With r2SCAN, we obtain for MnRuSbTi [F4̄3m] an average QTAIM atomic volume of Ti of 9.5 Å³, an average QTAIM atomic volume of Mn of 12.8 Å³, an average QTAIM atomic volume of Ru of 17.9 Å³ and an average QTAIM atomic volume of Sb of 17.8 Å³. Calculations on HfNbP₂Si₂ [P4mm] with r2SCAN yield an average QTAIM atomic volume of Hf of 12.6 Å³, an average QTAIM atomic volume of Nb of 13.1 Å³, an average QTAIM atomic volume of Si of 16.1 Å³ and an average QTAIM atomic volume of P of 18.8 Å³. Calculations on AmCO₅Rb [P6₃/mmc] with r2SCAN yield an average QTAIM atomic volume of Rb of 24.4 Å³, an average QTAIM atomic volume of Am of 15.4 Å³, an average QTAIM atomic volume of C of 3.3 Å³ and an average QTAIM atomic volume of O of 15.5 Å³. Calculations on MgCu2-type Ni₂Y with r2SCAN yield an average QTAIM atomic volume of Y of 14.5 Å³ and an average QTAIM atomic volume of Ni of 15.3 Å³. With r2SCAN+rVV10, we obtain for BaBr₆LaLi [P3̄1c] an average QTAIM atomic volume of Li of 4.0 Å³, an average QTAIM atomic volume of Ba of 28.9 Å³, an average QTAIM atomic volume of La of 21.7 Å³ and an average QTAIM atomic volume of Br of 43.0 Å³. Calculations on C₉H₉NNaO₇PS [P1̄] with r2SCAN+rVV10 yield an average QTAIM atomic volume of S of 26.8 Å³. Calculations on Ga₂IrTi₃ [P4/mmm] with r2SCAN yield an average QTAIM atomic volume of Ti of 10.8 Å³, an average QTAIM atomic volume of Ir of 22.7 Å³ and an average QTAIM atomic volume of Ga of 18.6 Å³. Calculations on Ag₂Br₈NaTc [P2/m] with r2SCAN+rVV10 yield an average QTAIM atomic volume of Na of 9.1 Å³, an average QTAIM atomic volume of Ag of 19.2 Å³, an average QTAIM atomic volume of Tc of 13.8 Å³ and an average QTAIM atomic volume of Br of 33.2 Å³. With r2SCAN, we obtain for Ga₂Mg₂Rh₃ [C2/m] an average QTAIM atomic volume of Mg of 5.4 Å³, an average QTAIM atomic volume of Rh of 22.6 Å³ and an average QTAIM atomic volume of Ga of 14.5 Å³. Calculations on LiNpSb2O8 [Cmmm] with r2SCAN+U yield an average QTAIM atomic volume of Li of 3.2 Å³, an average QTAIM atomic volume of Np of 15.1 Å³, an average QTAIM atomic volume of Sb of 9.2 Å³ and an average QTAIM atomic volume of O of 14.2 Å³. With r2SCAN, we obtain for Fe₃NTi₃ [Fd3̄m] an average QTAIM atomic volume of Ti of 10.1 Å³, an average QTAIM atomic volume of Fe of 14.8 Å³ and an average QTAIM atomic volume of N of 11.4 Å³. With r2SCAN, we obtain for NTa₃Zr₃ [Fd3̄m] an average QTAIM atomic volume of Zr of 15.8 Å³, an average QTAIM atomic volume of Ta of 21.7 Å³ and an average QTAIM atomic volume of N of 13.3 Å³. With r2SCAN+U, we obtain for Mn2As2O7 [C2/m] an average QTAIM atomic volume of Mn of 10.7 Å³, an average QTAIM atomic volume of As of 7.3 Å³ and an average QTAIM atomic volume of O of 14.8 Å³. Calculations on RuSc₅Zn₄ [P4/mmm] with r2SCAN yield an average QTAIM atomic volume of Sc of 11.8 Å³, an average QTAIM atomic volume of Ru of 25.2 Å³ and an average QTAIM atomic volume of Zn of 24.1 Å³. Calculations on Mg30ZnNbO32 [P4/mmm] with r2SCAN yield an average QTAIM atomic volume of Mg of 4.5 Å³, an average QTAIM atomic volume of Zn of 8.3 Å³, an average QTAIM atomic volume of Nb of 13.7 Å³ and an average QTAIM atomic volume of O of 14.0 Å³. Calculations on Li₂O₃Pd [C2/m] with r2SCAN yield an average QTAIM atomic volume of Li of 2.9 Å³, an average QTAIM atomic volume of Pd of 10.6 Å³ and an average QTAIM atomic volume of O of 12.5 Å³. Calculations on BiCoO₆Sb [P4₂nm] with r2SCAN+U yield an average QTAIM atomic volume of Bi of 12.7 Å³, an average QTAIM atomic volume of Co of 9.0 Å³, an average QTAIM atomic volume of Sb of 9.2 Å³ and an average QTAIM atomic volume of O of 12.9 Å³. Calculations on Cu₂NiO₆Pa [C2/c] with r2SCAN+U yield an average QTAIM atomic volume of Cu of 10.0 Å³, an average QTAIM atomic volume of Ni of 7.8 Å³, an average QTAIM atomic volume of Pa of 14.8 Å³ and an average QTAIM atomic volume of O of 11.2 Å³. Calculations on CoPZr [Pnma] with r2SCAN yield an average QTAIM atomic volume of Zr of 12.8 Å³, an average QTAIM atomic volume of Co of 11.9 Å³ and an average QTAIM atomic volume of P of 16.7 Å³. With r2SCAN+rVV10, we obtain for TlSnAsSe3 [P21/m] an average QTAIM atomic volume of Tl of 29.3 Å³, an average QTAIM atomic volume of Sn of 24.9 Å³, an average QTAIM atomic volume of As of 17.9 Å³ and an average QTAIM atomic volume of Se of 28.5 Å³. Calculations on HMg₂Pd₆ [Fm3̄m] with r2SCAN yield an average QTAIM atomic volume of Mg of 5.5 Å³, an average QTAIM atomic volume of Pd of 18.4 Å³ and an average QTAIM atomic volume of H of 2.7 Å³. Calculations on GaMg₆Zn [Amm2] with r2SCAN yield an average QTAIM atomic volume of Mg of 9.5 Å³, an average QTAIM atomic volume of Zn of 39.1 Å³ and an average QTAIM atomic volume of Ga of 41.5 Å³. Calculations on AsFe₃Ga [P6̄m2] with r2SCAN yield an average QTAIM atomic volume of Fe of 11.7 Å³, an average QTAIM atomic volume of Ga of 14.3 Å³ and an average QTAIM atomic volume of As of 20.6 Å³. With r2SCAN, we obtain for O₁₂PaRb₂U₃ [R3̄m] an average QTAIM atomic volume of Rb of 33.3 Å³, an average QTAIM atomic volume of Pa of 15.9 Å³, an average QTAIM atomic volume of U of 14.7 Å³ and an average QTAIM atomic volume of O of 17.9 Å³. With r2SCAN, we obtain for NdP₂Rh₂ [P4/nmm] an average QTAIM atomic volume of Nd of 17.9 Å³, an average QTAIM atomic volume of Rh of 16.7 Å³ and an average QTAIM atomic volume of P of 15.6 Å³. Calculations on Ga₄Mg₉Pd₁₁ [Cmmm] with r2SCAN yield an average QTAIM atomic volume of Mg of 5.8 Å³, an average QTAIM atomic volume of Pd of 24.5 Å³ and an average QTAIM atomic volume of Ga of 14.4 Å³. Calculations on Cl₆MoNa [P4₂/m] with r2SCAN+U+rVV10 yield an average QTAIM atomic volume of Na of 9.4 Å³, an average QTAIM atomic volume of Mo of 11.2 Å³ and an average QTAIM atomic volume of Cl of 29.9 Å³. With r2SCAN+U, we obtain for BiCaNiO₉P₂ [Pnma] an average QTAIM atomic volume of Ca of 12.6 Å³, an average QTAIM atomic volume of Bi of 17.1 Å³, an average QTAIM atomic volume of Ni of 9.6 Å³, an average QTAIM atomic volume of P of 2.8 Å³ and an average QTAIM atomic volume of O of 15.0 Å³. With r2SCAN, we obtain for Au₄Ca₂Ga₃Sn [P4̄m2] an average QTAIM atomic volume of Ca of 14.8 Å³, an average QTAIM atomic volume of Au of 27.3 Å³, an average QTAIM atomic volume of Ga of 16.9 Å³ and an average QTAIM atomic volume of Sn of 22.9 Å³. With r2SCAN, we obtain for Au₅InTe [P4/mmm] an average QTAIM atomic volume of Au of 20.6 Å³, an average QTAIM atomic volume of In of 15.0 Å³ and an average QTAIM atomic volume of Te of 26.6 Å³. Calculations on Rb2HAsO4·2H2O [P21/c] with r2SCAN yield an average QTAIM atomic volume of Rb of 26.7 Å³, an average QTAIM atomic volume of H of 1.6 Å³, an average QTAIM atomic volume of As of 8.3 Å³ and an average QTAIM atomic volume of O of 18.8 Å³. Calculations on Ba2NiSi3 [P-62m] with r2SCAN yield an average QTAIM atomic volume of Ba of 27.5 Å³, an average QTAIM atomic volume of Ni of 15.3 Å³ and an average QTAIM atomic volume of Si of 25.5 Å³.